Calculations on HBr adsorbed on the Mo(110) surface precovered with 8.0 × 10^14 N atoms/cm² (1.12 nm² surface supercell) with RPBE//rev-vdW-DF2 (remark: the same calculation in rev-vdW-DF2 missed its lab check on clean surfaces) yield an adsorption energy (negative if bound) of 0.14 eV.
Calculations on an O atom (bonded to 2 Ga and 1 Zn; 2.64 Å from the defect) at an O vacancy (charge +2; the missing O was bonded to 2 In and 1 Ga; nearest metals Ga at 2.0 Å, Ga at 2.4 Å, In at 2.4 Å, In at 3.0 Å and Ga at 3.0 Å) in a-InGaZnO (In:Ga:Zn = 1:3:2) with HSE06 on r²SCAN geometries (remark: such values missed their lab check; a learned potential made the glass; includes a lasting rearrangement of the glass) yield a quadrupole coupling C_Q of ¹⁷O of 4.72 MHz.
With HSE06 ΔSCF on r²SCAN+rVV10 geometries, we obtain for a Cl atom (in Cl3H2NTa; bonded to Ta; one of 3 alike) of the adsorbed product of the step N-TaCl4* + NH3 → N-TaCl3(NH2)* + HCl (earlier: TaCl5 binds at N-H and loses Cl as HCl) on β-Si3N4 (0001) with surface densities of 6.0 nm⁻² for NH2 and 6.0 nm⁻² for NH (areal coverage of 0.67 per square nanometer) (remark: not checked against measurements; the product may have lower forms) a core-level Cl 2p3/2 binding-energy shift (relative to Cl bonded to Ta in gaseous TaCl5, the mean over its unlike such atoms) of -3.54 eV.
With ωB97M-V//ωB97X-D3(BJ), we obtain for gaseous SiMe2(OtBu) (name: (tert-butoxo)dimethylsilicon) a root-mean-square radius of the extra electron's orbital in the relaxed anion of 2.0 Å.
Calculations on the reaction Si-N + NH3 → Si-NH2 + H-N of one molecule with one Si-N bond in amorphous SiBCN with 8% H (modelled as Si28B24N54C8H10) (at one 1.71 Å bond picked for a low transition state, with the attacked Si bonded to 2 N and 1 C, and the leaving N to 3 Si at angles of 112° and 114° to the bond) with r²SCAN+rVV10 (remark: barely checked against measurements; the glass is a bond-switching model; this glass's gap and easiest reactions may be those of defects; probably about 0.2 eV too low, to judge by coupled cluster on molecules; the attacked bond doesn't fully break) yield a transition-state energy (relative to the free gas and the empty glass) of -0.40 eV and an activation barrier (from the molecule's lowest state beside the bond) of 1.48 eV.
With r²SCAN with semicore states, we obtain for an O atom (bonded to 1 Ga and 3 Zn at 1.87 to 2.14 Å) in amorphous Ga-Zn oxide (Ga:Zn = 1:2) (defect-free, quenched sample 1) (remark: such values missed their lab check; a learned potential made the glass) a quadrupole coupling C_Q of ¹⁷O of 3.28 MHz.
Calculations on Ge substituting for Ga in α-gallium oxide (R-3c) (defect charge +1, conc. 1E20 cm-3, w/o free-carrier scattering, directional avg.) with PBEsol (partly with r²SCAN force constants) + T-matrix and Boltzmann transport (remark: the same calculation in r2SCAN missed its lab check on dopants that give free carriers; the defect's scattering is probably a little low) yield a lattice thermal conductivity at 300 K (free paths limited by boundaries to 20 nm) of 5.64 W/(m K), a lattice thermal conductivity at 300 K (free paths limited by boundaries to 100 nm) of 8.69 W/(m K) and a lattice thermal conductivity at 300 K (free paths limited by boundaries to 1000 nm) of 12.7 W/(m K).
Calculations on Mo on Al's site paired with one Al vacancy in Al5Mo (R-3c) with RPBE + transition-state theory with r²SCAN vibrations (remark: the same calculation in r2SCAN missed its lab check on diffusion in compounds) yield a log10 of the defect's own diffusion coefficient in cm²/s at 300 °C (in the basal plane) of -15.7.